Calculated properties

We ran a mean-field microkinetic model on rev-vdW-DF2 (worse than guessing on published processes) on thermal atomic layer deposition of CoSi$_2$ on the silicon-terminated (111) surface of CoSi$_2$ from Co(TMEDA)Cl$_2$ followed by SiH$_3$CH$_3$ (doses: 10 Pa for 2 s then 100 Pa for 10 s, with 5 s purges, tmeda: tetramethylethylenediamine) (remark: this model missed its lab check; growth from the precursor alone may be false; the precursor already loosens a ligand as it lands; the model has no sink for the precursor's carbon, so any that stays limits growth; some by-products' volatility is assumed; saturation is unsure, as dense layers rebuild the surface; no growth of CoSi2, with solid C favoured; that may be false, as this functional puts deposition too far uphill) and found that its net Co deposition per ALD cycle at 100 °C is 0.00 atoms/nm². We ran a mean-field microkinetic model on r2SCAN+rVV10//rev-vdW-DF2 (worse than guessing on published processes) on thermal ALD of Co on Co(0001) using CoH(PF$_3$)$_4$ and NH$_3$ (doses: 10 Pa for 2 s then 100 Pa for 10 s, with 5 s purges) (remark: this model missed its lab check; no growth of Co, with solid Co2P favoured; that may be false, as this functional puts deposition too far uphill; not yet steady) and found that its net Co deposition per ALD cycle at 100 °C is 0.026 atoms/nm².